Simulation summary

At the DFT (r2SCAN) level, Al_In-F complex near the a-HfO2/a-In2O3 interface (d_int = 0.3 Å (in a-In2O3, from interface #1)) (remark: one site in one model; the glass itself may hold the carrier; the passivant doesn't stay bonded at the defect; its depth differs with its charge; the same calculation in HSE06 missed its lab check) shows a 0/-1 trap level above the valence band edge of amorphous In2O3 of 0.25 eV.